DFT results

compound  case  method  highest occupied level of the slab's upper half (relative to vacuum) [eV]  lowest unoccupied level of the slab's upper half (relative to vacuum) [eV]
Ge(100)-(2×1) with one OH and one H on each dimer, all OH on the same side of the dimer row  1.28 nm² cell  r²SCAN+rVV10  -5.06  -3.68